Calculated properties

GGA-PBEsol run on ZnAlPS [R3m] finished: mean atomic volume = 19.8 Å^3/atom
GGA-PBE run on monoclinic PdPtGeSi [No. 6], 1 + 1 superlattice finished: enthalpy of formation = -0.54 eV/atom
GGA-PBEsol run on monoclinic SnGeSeS [No. 8], 4 + 4 superlattice finished: mean bond length at the Se site for 6-fold coordination = 2.890 Å, mean bond length at the S site for 6-fold coordination = 2.868 Å
PET-OMat-S (machine-learned potential) run on hexagonal Mn2CuCoSnGe [No. 187], 1 + 1 superlattice finished: Hill-averaged shear modulus GH = 34.29 GPa, Young's modulus (Voigt–Reuss–Hill average) = 92.83 GPa, stiffness matrix element C11 = 187.1 GPa, stiffness matrix element C12 = 119.7 GPa, stiffness matrix element C13 = 44.99 GPa, stiffness matrix element C33 = 173.8 GPa
GGA-PBEsol run on tetragonal PtPdSi [No. 119] finished: D(E) averaged from about 0.4 eV below to about 0.4 eV above EF = 0.421 states/eV per atom
r2SCAN meta-GGA run on CuAu-ordered AlGaN2, 1 + 1 superlattice finished: volumetric mass density = 4.754 g/cm³, average nearest-neighbor distance = 1.906 Å, cell parameter a = 3.138 Å, lattice constant c = 4.423 Å, mean bond length at the Al site for 4-fold coordination = 1.892 Å, mean bond length at the Ga site for 4-fold coordination = 1.948 Å
HSE06@PBE run on orthorhombic Sn2SSe [No. 31] finished: theoretical band gap = 1.17 eV
PET-OMat-S (machine-learned potential) run on orthorhombic TaNbGa6 [No. 67], 2 + 2 superlattice finished: mean atomic volume = 16.1 Å^3/atom
GGA-PBE run on tetragonal WSi2 [I4/mmm] finished: enthalpy of formation = -0.34 eV/atom; vs experimental value: formation enthalpy -91.8 kJ/mol, or -0.317 eV/atom
GGA-PBE run on monoclinic CeYCu2Zn2P4 [No. 6], 1 + 1 superlattice finished: D(E) averaged from about 0.4 eV below to about 0.4 eV above EF = 0.494 states/eV per atom, spin polarization ratio near the Fermi energy = 72.61 %, largest local spin magnetic moment μ_spin = 0.767 Bohr magnetons
PET-OMat-S (machine-learned potential) run on monoclinic Co2AgZn [No. 12] finished: Hill-averaged shear modulus GH = 42.30 GPa, Young's modulus (Voigt–Reuss–Hill average) = 114.5 GPa, largest normal-mode wavenumber at the simulation cell's Brillouin-zone center = 240.9 cm⁻¹
PBE+D3(BJ) run on TiSe2, two-dimensional (2D) nanosheet, two layers, turned 180°, Se over Ti finished: electron affinity = 5.65 eV
DFT-LDA run on monoclinic Ga3AlN2Sb2 [No. 8] finished: mean atomic volume = 18.0 Å^3/atom
GGA-PBE run on hexagonal Cu3Sn [No. 194] finished: cell parameter a = 5.604 Å, lattice constant c = 4.314 Å, volumetric mass density = 8.755 g/cm³, average nearest-neighbor distance = 2.655 Å, mean bond length at the Sn site for 12-fold coordination = 2.783 Å; vs experimental value: Cu3Sn (phase not stated): density 8.9 g/cm³ (298 K)
GGA-PBEsol run on In2GaP3 [P3m1] finished: mean atomic volume = 23.6 Å^3/atom
GGA-PBEsol run on monoclinic AlInGa2Sb4 [No. 7], 2 + 2 superlattice finished: mean bond length at the In site for 4-fold coordination = 2.795 Å, mean bond length at the Al site for 4-fold coordination = 2.651 Å
GW (G₀W₀@PBE) run on tetragonal Ga2AsP [No. 115], 3 + 3 superlattice finished: theoretical band gap = 1.57 eV; vs experimental value: GaP0.5As0.5 (alloy, F-43m): band gap 2.05 eV
r2SCAN meta-GGA run on hexagonal TiMoSe4 [No. 187] (remark: doubtful: it includes the strain energy of another functional's geometry) finished: enthalpy of formation = -0.94 eV/atom
GGA-PBE run on orthorhombic Ti2SiPb [No. 47] (remark: doubtful: the cell's symmetry or starting geometry may have kept it from a lower structure) finished: enthalpy of formation = -0.06 eV/atom
GGA-PBEsol run on monoclinic HfNbVTiSi8 [No. 8], 1 + 1 superlattice finished: mean atomic volume = 14.3 Å^3/atom
PBE0 run on tetragonal Al2SbAs [No. 115], 1 + 1 superlattice finished: theoretical band gap = 2.06 eV
SevenNet-0 (machine-learned potential) run on K2TlInO2Se2 [Pmm2], 2 + 2 superlattice finished: enthalpy of formation = -0.94 eV/atom
GGA-PBEsol run on ZrWN2 [P-3m1], 1 + 1 superlattice finished: D(E) averaged from about 0.4 eV below to about 0.4 eV above EF = 0.320 states/eV per atom
GGA-PBEsol run on InGaAl2As3Sb [P1], 1 + 1 superlattice finished: enthalpy of formation = -0.26 eV/atom